First-principles data

Ir2Si in Fm-3m, (311) surface, 11.8 Å film; WC; work function Φ 4.97 eV
Au2 In1, thin film exposing the (101) face, approximately 9 Å thick; DFT (PBEsol); work function Φ 4.65 eV
Hf1 Sc1 Zn2, thin film exposing the (110) face, approx. thickness 9 Å, Y instead of the outermost Hf; BEEF-vdW; work function Φ 3.58 eV
Cr6 Ge6 Y1(10-11) slab in P6/mmm, No. 191, slab thickness = 7.7 Å; r2SCAN meta-GGA (remark: doubtful); work function Φ 4.54 eV
Ag2 Ba1 Ge2, thin film exposing the (100) face, approx. thickness 9 Å, Cd instead of the outermost Ag; HSE06 hybrid DFT; work function Φ 3.59 eV
Al2 Mg1 Se4, substitutional Ge on the Al site (Ge(Al)) in a sheet, 1 in every 8 substituted; r2SCAN meta-GGA (remark: doubtful); work function Φ 4.56 eV
La1 Sb1, thin film exposing the (110) face, approx. thickness 15 Å, Gd instead of the outermost La; HSE06 hybrid DFT; work function Φ 3.74 eV
Si4 Ti2 V3(010) slab in P2_1/c, No. 14, slab thickness = 12.8 Å; DFT-LDA; work function Φ 4.05 eV
Cu1 Ge2 Mg3 Y3(10-10) slab in P-62m, No. 189, slab thickness = 18.6 Å; r²SCAN+D3(BJ); work function Φ 3.00 eV
In2 La3(010) slab in Immm, No. 71, slab thickness = 7.4 Å; DFT (PBEsol); work function Φ 4.04 eV
Ga1 In2 Mg6(10-10) slab in P-62m, No. 189, slab thickness = 20.8 Å; DFT (PBEsol); work function Φ 3.93 eV
Ge1 Nb4 Se8 in C2/m, No. 12, free-standing 2D crystal, layer count 2; GAM; work function Φ 5.29 eV
In1 Sn1 Sr2(100) slab in P2_1/m, No. 11, slab thickness = 12.5 Å; HSE06 hybrid DFT; work function Φ 3.03 eV
La2Ni3Ge in P-6m2, (11-20) surface, 8.2 Å film; HISS; work function Φ 3.58 eV
Ni4 Ru1(110) slab in I4/m, No. 87, slab thickness = 7.9 Å; r2SCAN meta-GGA; work function Φ 4.63 eV
Ca1 Pb1 Zn1(10-10) slab in P6_3mc, No. 186, slab thickness = 12.2 Å; r²SCAN+SOC; work function Φ 4.15 eV